ordered W0.25Mo0.75N (space group #12), -0.75% biaxial strain parallel to (001)
functional: PBE
largest Mo–ligand distance in the first coordination shell: 2.200 angstrom
strain along the (001) plane normal: 0.524 %

Mo2Nb2Ta2C3 (space group #12), +1.5% biaxial strain parallel to (001)
functional: PBEsol
largest Mo–ligand distance in the first coordination shell: 2.147 angstrom
strain along the (001) plane normal: -0.777 %

Mo2WNbGe8 (space group #47), uniaxially strained by -1% along [100]
functional: PBEsol
largest Mo–ligand distance in the first coordination shell: 2.776 angstrom
mean lateral strain ε_lat: 0.295 %

ordered W0.5Mo0.5Te2 (space group #31)
functional: PBE+D3(BJ)
largest Mo–ligand distance in the first coordination shell: 2.857 angstrom

ordered W0.5Mo0.5O3 (space group #35), uniaxially strained by +1% along [010]
functional: PBE
largest Mo–ligand distance in the first coordination shell: 1.791 angstrom
mean lateral strain ε_lat: -0.372 %

Mo2CoNiSi8 (space group P2/m), at 8 GPa
functional: PBE
largest Mo–ligand distance in the first coordination shell: 2.712 angstrom
volumetric change: -4.382 %

Co2MoTi3 (space group #42), uniaxially strained by +1% along [100]
functional: PBE
largest Mo–ligand distance in the first coordination shell: 3.192 angstrom
mean lateral strain ε_lat: -0.284 %

Mo2WSi6 (space group #21), uniaxially strained by +1.6% along [010]
functional: PBEsol
largest Mo–ligand distance in the first coordination shell: 2.678 angstrom
mean lateral strain ε_lat: -0.297 %

ordered W0.5Mo0.5N (space group #26), +3% biaxial strain parallel to (100)
functional: r2SCAN
largest Mo–ligand distance in the first coordination shell: 2.311 angstrom
strain along the (100) plane normal: -1.627 %

ordered Mo0.25W0.75S2 (space group #44), uniaxially strained by +2.4% along [001]
functional: PBE+D3(BJ)
largest Mo–ligand distance in the first coordination shell: 2.428 angstrom
mean lateral strain ε_lat: -0.402 %

MoW2Si6 (space group #12), -3% biaxial strain parallel to (001)
functional: PBE
largest Mo–ligand distance in the first coordination shell: 2.608 angstrom
strain along the (001) plane normal: 1.563 %

ReMo3S5Se3 (space group #8), +1.2% biaxial strain parallel to (100)
functional: PBE+D3(BJ)
largest Mo–ligand distance in the first coordination shell: 2.573 angstrom
strain along the (100) plane normal: -0.557 %